{"formula": "Al6In2AsSb7", "sg": "P3m1", "case": "neutral Sb on the In site (next to 3 As and 1 Sb), 48-atom cell, chemical potentials of the pure elements", "xc": "DFT (PBEsol)", "E_f [eV]": 1.43}
{"formula": "ordered In0.875Al0.125", "sg": "Fm-3m", "xc": "r2SCAN meta-GGA", "remark": "doubtful", "average DOS within approximately ±0.4 eV of the Fermi level [states/eV per atom]": 0.548}
{"formula": "Pd5YMg2", "sg": "I4/mmm", "case": "Zn incorporated on the Mg sublattice, site fraction 1/8", "xc": "r2SCAN+rVV10", "average DOS within approximately ±0.4 eV of the Fermi level [states/eV per atom]": 0.314}
{"formula": "TaW2MoSe8", "sg": "P-6m2", "case": "neutral Se vacancy (site 2 of 4), 36-atom cell", "xc": "r2SCAN meta-GGA", "average DOS within approximately ±0.4 eV of the Fermi level [states/eV per atom]": 0.214}
{"formula": "SnV8", "sg": "I4/mmm", "xc": "N12", "computed bandgap energy [eV]": 0.00}
{"formula": "LiAlTe2 (lithium aluminum ditelluride)", "sg": "I-42d", "case": "Ga incorporated on the Al sublattice, site fraction 1/16", "xc": "r2SCAN meta-GGA", "energy of substitution [eV]": 0.46}
{"formula": "InPdTi2", "sg": "P4/mmm", "xc": "r2SCAN meta-GGA", "average DOS within approximately ±0.4 eV of the Fermi level [states/eV per atom]": 1.109}
{"formula": "AlGa2Au3", "sg": "Pmmn", "xc": "N12", "remark": "doubtful: it includes the strain energy of another functional's geometry", "ΔHf [eV atom⁻¹]": -0.25}
{"formula": "NiFeCs2C6N6", "sg": "Fm-3m", "case": "neutral Cs monovacancy, 32-atom simulation cell", "xc": "TASK", "total magnetization of the cell [Bohr magnetons]": 5.008, "largest atomic spin magnetic moment [Bohr magnetons]": 1.753}
{"formula": "CuCaSrN", "sg": "Cmcm", "xc": "r2SCAN+D3(BJ)-ATM", "computed bandgap energy [eV]": 0.00}
{"formula": "PdNi4Cu4", "sg": "I4/mmm", "xc": "r2SCAN meta-GGA", "ΔHf [eV atom⁻¹]": 0.03}
{"formula": "(001)-oriented Sc5S2 surface", "sg": "C2/c", "case": "9.3 Å slab", "xc": "HSE12s", "E_vac − EF [eV]": 3.39}
{"formula": "La2Mg2N2SO", "sg": "Pm", "xc": "B1WC", "computed bandgap energy [eV]": 1.64}
{"formula": "PtNbS3Se", "sg": "Pm", "xc": "rVV10", "bulk modulus B [GPa]": 50}
{"formula": "Y3Si2", "sg": "P4/mbm", "xc": "MS-PBEl", "remark": "doubtful: it includes the strain energy of another functional's geometry", "ΔHf [eV atom⁻¹]": -0.72}
{"formula": "Ca3HfTi2Ir3Ga3", "sg": "Imm2", "xc": "TM", "orientationally averaged effective hole mass (harmonic average) [m_e]": 0.892}
{"formula": "Ga2Zn3Si3N8", "sg": "Cmm2", "case": "neutral N monovacancy (next to 1 Ga, 1 Si and 2 Zn), 32-atom cell, chemical potentials of the pure elements", "xc": "DFT (PBEsol)", "E_f [eV]": 2.91}
{"formula": "(001)-oriented SnPdBa surface", "sg": "P2_13", "case": "7.1 Å slab", "xc": "DFT (PBEsol)", "surface energy σ [J m-2]": 0.77}
{"formula": "In3Ga2P5", "sg": "Cm", "case": "Cd substituting for In (site 1 of 3), 1 in 9", "xc": "DFT (PBEsol)", "energy of substitution [eV]": 0.94}
{"formula": "L21 AlCo2Ti", "case": "Ga incorporated on the Al sublattice, site fraction 1/8", "xc": "r2SCAN meta-GGA", "cell parameter a [Å]": 5.798, "average distance from the dopant site to its 8 nearest neighbors [Å]": 2.522, "lattice volume change on a per-atom basis [%]": -0.049}
{"formula": "c-boron monoarsenide", "xc": "r2SCAN meta-GGA", "ΔHf [eV atom⁻¹]": -0.11}
{"formula": "(10-10)-oriented AuLaS2 surface", "sg": "R-3m", "case": "7.7 Å slab", "xc": "r2SCAN meta-GGA", "computed minimum direct energy gap [eV]": 0.479}
{"formula": "ordered In0.625Ga0.375P", "sg": "Cm", "case": "Pb incorporated on the In sublattice (site 3 of 5), site fraction 1/15", "xc": "r2SCAN+SOC", "computed largest spacing between adjacent energy levels near the Fermi level [eV]": 0.690, "computed HOMO-LUMO gap [eV]": 0.000}
{"formula": "(010)-oriented MgBaSi surface", "sg": "Pnma", "case": "9.5 Å slab", "xc": "HSE06 hybrid DFT", "ionization energy [eV]": 3.01}